Simulation summary

Formula & Space group & System & Method & Vacuum work function [eV] \\
\hline
D03 CoFe3(1 1 0) slab & Fm-3m & outermost layer CoFe3, subsurface CoFe3 & r2SCAN & 4.88 \\
Zr5GeSb3 & P63/mcm & (10-11) surface, ending in half a plane of Zr2Ge over Sb & r2SCAN & 3.88 \\